Simulation summary

crystal & space group & theory & remark & net magnetic moment μ [μB/atom] \\
\hline
triclinic V$_{2}$Cu$_{3}$O$_{8}$ & P$\bar{1}$ & PBE0 & the magnetic order is undecided & 0.00 \\